DFT results

Q: What does r2SCAN give for Sc2Rh2O7 (Fd-3m)?
A: The unscreened intraband plasma energy is 1.51 eV, the lowest plasmon energy is 11.35 eV, the fraction of incident sunlight absorbed by an opaque specimen is 77 %, the VLT (10 nm film) is 83 % and the mean ε2 over 800–2500 nm (interband only, no Drude term) is 4.6.

Task: estimate the r2SCAN result for RuAsP (Pmn21).
Answer: electron band mass 0.75 m_e